Computed values

ZnCaAsF [#166]
functional: DFT (r2SCAN)
computed band gap: 1.52 eV

NbOCl2 [#5], vacant O site
functional: the study of a defect in HSE06 (with r2SCAN+rVV10's lattice and size correction)
distance of the O vacancy's deepest level from a band edge, by HSE06: 0.79 eV
defect's donor level by HSE06, below the conduction-band bottom: 0.48 eV

ordered NiGe0.5Si0.5 [#11], C interstitial defect
functional: DFT (PBEsol)
binding energy of one added C atom: -3.17 eV
volume that one added C atom takes up: 9.8 Å³
change of the cell's net moment with one C atom added: 0.00 μB

Na2Rb [#227]
functional: DFT (r2SCAN)
volume: 53.6 Å³/atom